Calculated properties

wurtzite GaN (P63mc), interstitial Ni, charge +2, spin 1, about C3v symmetry, nucleus: Ga with 4 N at 1.94 to 1.99 Å, 3.79 Å from the atom with the most spin, mean of 3 alike by HSE06 (remark: the isotropic part lacks core polarization) -> smallest-magnitude principal value of the ⁶⁹Ga hyperfine tensor 0.90 MHz, ⁶⁹Ga principal hyperfine coupling constant (second largest in magnitude) -0.94 MHz, largest-magnitude principal value of the ⁶⁹Ga hyperfine tensor -1.40 MHz